First-principles data

Task: estimate the r²SCAN result for AlNiRuMn (No. 216) (+2.25% uniaxial strain along [001]).
Answer: volume 12.8 Å^3/atom

Q: What does r²SCAN give for Ga6InP5As2 (No. 160) (-2.25% uniaxial strain along [11-20])?
A: The volume is 21.4 Å^3/atom.

Task: estimate the HISS result for InCoSc2 (No. 123).
Answer: volume 19.5 Å^3/atom

Q: What does GGA-PBEsol give for ZnCd3Zr4Bi4 (I4mm)?
A: The volume is 23.8 Å^3/atom.

Task: estimate the HSE06+D3(BJ) result for In4Se3S (No. 160) (at 0.5 GPa).
Answer: volume 27.0 Å^3/atom

Task: estimate the DFT-LDA result for LaFBr2 (P63/mmc) (+1.5% uniaxial strain along [11-20]).
Answer: volume 25.2 Å^3/atom

Q: What does MACE-MPA-0 (machine-learned potential) give for ZnZrTi2 (No. 99)?
A: The volume is 17.9 Å^3/atom.

Q: What does LAK give for LaAg4Ba (No. 216)?
A: The volume is 27.4 Å^3/atom.

Q: What does HSE give for ZnTi2Ge3 (No. 38) (-1% biaxial strain in the (100) plane)?
A: The volume is 15.4 Å^3/atom.

Q: What does PET-OMat-S (machine-learned potential) give for LiLuS2 (R-3m)?
A: The volume is 19.5 Å^3/atom.

Task: estimate the r²SCAN result for BaAu2SnTe4 (I222).
Answer: volume 35.6 Å^3/atom

Q: What does HSE give for ScInTeS5 (P1)?
A: The volume is 29.4 Å^3/atom.